We ran r2SCAN on an interstitial carbon atom (C_{i}) in baddeleyite-type hafnium oxide (overall spin moment 0 μB when the defect charge is 0, 1 μB when it is -1, metastable arrangement when it is 0) (remark: one charge is never the lowest (negative U); the host also self-traps holes; such values missed their lab check) and found that its emission FWHM at 0 K for hole capture in charge state -1 is 0.55 eV.
We ran DD-r2SCAN on Pt on Si's site in β-Si3N4 (space group P63/m) (net spin 1 μB at charge -1 and 0 μB at charge -2) (remark: the spin is unsure; a lower electronic state was found; such values missed their lab check) and found that its PL FWHM (0 K, electron capture, initial charge -1) is 0.47 eV and its emission FWHM at 0 K for hole capture in charge state -2 is 0.50 eV.
When a mercury substitutional on gallium (Hg_{Ga}) in wurtzite gallium nitride (space group P6_3mc) (total spin moment of 2 μB in the +1 charge state and 1 μB in the 0 charge state) is calculated with DD-r2SCAN (remark: such values missed their lab check), the PL FWHM (0 K, electron capture, initial charge +1) is 0.34 eV.
When silicon on the carbon site (Si_{C}) in 4H-silicon carbide (quasi-cubic C site, spin moment 1 μB in charge state +1 and 0 μB in charge state 0) is calculated with HISS (remark: such values missed their lab check), the PL FWHM (0 K, electron capture, initial charge +1) is 0.46 eV.
When an iridium substitutional on aluminum (Ir_{Al}) in alpha-alumina (total spin moment of 0 μB in the 0 charge state and 1 μB in the -1 charge state) is calculated with r2SCAN (remark: such values missed their lab check), the emission FWHM at 0 K for hole capture in charge state -1 is 0.79 eV.
We ran r2SCAN on an interstitial niobium atom (Nb_{i}) in diamond cubic silicon (total spin moment of 3 μB in the +2 charge state and 2 μB in the +1 charge state) (remark: such values missed their lab check) and found that its PL FWHM (0 K, electron capture, initial charge +2) is 0.10 eV.
When the vacancy–phosphorus complex (Vac_{O}–P_{Si}) in quartz (silica) (space group P3_221) (overall spin moment 0 μB when the defect charge is +3, 1 μB when it is +2, metastable arrangement when it is +2) is calculated with HSE06 (remark: it has rearranged away from the named sites; the pair isn't bound at some charges; an unsure charge correction; such values missed their lab check), the emission FWHM at 0 K for hole capture in charge state +2 is 0.70 eV.
We ran HSE06 on a ruthenium substitutional on aluminum (Ru_{Al}) in wurtzite aluminum nitride (space group P6_3mc) (total spin moment of 1 μB in the 0 charge state and 2 μB in the -1 charge state) (remark: the spin is unsure; such values missed their lab check) and found that its PL FWHM (0 K, electron capture, initial charge 0) is 0.56 eV and its emission FWHM at 0 K for hole capture in charge state -1 is 0.55 eV.
We ran HSE06 on a rhenium substitutional on gallium (Re_{Ga}) in InGaZnO4 (IGZO) (space group P2/m) (ordered-cation model, N↑ − N↓ equivalent to 0 μB at q = +4 and 1 μB at q = +3) (remark: such values missed their lab check) and found that its PL FWHM (0 K, electron capture, initial charge +4) is 0.47 eV.
We ran DD-r2SCAN on a phosphorus substitutional on gallium (P_{Ga}) in zincblende gallium arsenide (overall spin moment 1 μB when the defect charge is +1, 0 μB when it is 0, metastable arrangement when it is 0) (remark: the same atoms are lower as another defect; such values missed their lab check) and found that its PL FWHM (0 K, electron capture, initial charge +1) is 0.12 eV and its emission FWHM at 0 K for hole capture in charge state 0 is 0.12 eV.
We ran HISS on an interstitial tungsten atom (W_{i}) in zincblende SiGe (ordered alloy, total magnetic moment 1 μB for q = +1 and 0 μB for q = 0) (remark: such values missed their lab check) and found that its PL FWHM (0 K, electron capture, initial charge +1) is 0.10 eV and its emission FWHM at 0 K for hole capture in charge state 0 is 0.11 eV.